{"formula": "AcRb3Sm2Te6", "sg": "C2/m, no. 12", "xc": "r²SCAN+rVV10", "me* along b [mₑ]": 0.44, "effective electron mass at 6° to the a direction [mₑ]": 0.46, "effective electron mass at 6° to the ab-plane normal [mₑ]": 0.71}